When the (100) surface of Pt7ZnSi2 (space group I4/mmm) (7.9 Å film) is calculated with HSE06 hybrid DFT, the electron work function is 5.1 eV.
We ran AM05 on a neutral Ti-on-Pt antisite (next to 6 Ni, 2 Pt and 4 Ti) in Ti2Pt3Ni3 (space group Pmmm) (32-atom cell) and found that its DOS near EF (about ±0.4 eV) is 0.595 states/eV per atom, its spin polarization P close to the Fermi level is 1.85 %, its total spin magnetic moment of the cell is 1.281 Bohr magnetons and its largest on-site spin moment is 0.448 Bohr magnetons.
We ran PET-OMat-S+D3(BJ) (machine-learned potential) on monoclinic AsP3Se6 (space group Cm) and found that its atomic volume is 22 Å³ per atom.
When lead replacing gallium (site 3 of 3) in monoclinic Ga3AlAs2Sb2 (space group Pm) (1 in 12) is calculated with AM05 (remark: doubtful: it includes the strain energy of another functional's geometry), the substitution energy E_sub is 1.4 eV.
When barium replacing rubidium (10-fold site) in tetragonal Rb5CoTeO2 (space group P4/mmm) (1 in 20) is calculated with r2SCAN+rVV10, the substitution energy E_sub is -0.3 eV.
When a neutral As vacancy (site 2 of 3) in Al8P2As3Sb3 (space group Cm) (32-atom cell, from the pure elements) is calculated with GGA-PBEsol, the E_form is 3.6 eV.
We ran r2SCAN meta-GGA on a neutral tungsten-on-molybdenum antisite defect in a sheet of WMoSe2Te2 (36-atom cell, from the pure elements) and found that its E_form is 0.6 eV.
We ran GGA-PBEsol on orthorhombic Au8Cu6InGa (space group Cmmm) and found that its formation energy per atom is -0.1 eV/atom.